We ran HSE06 on r2SCAN geometries on an O atom (bonded to 1 In and 2 Ga; 3.24 Å from the defect) at an O vacancy (charge +2; the missing O was bonded to 2 Ga and 1 Zn; nearest metals Zn at 1.9 Å, Ga at 2.1 Å, Ga at 2.7 Å, In at 3.6 Å and Ga at 3.8 Å) in amorphous InGaZnO4 (a-InGaZnO4) (remark: such values missed their lab check; a learned potential made the glass; includes a lasting rearrangement of the glass) and found that its nuclear quadrupole coupling constant C_Q of ¹⁷O is 6.57 MHz.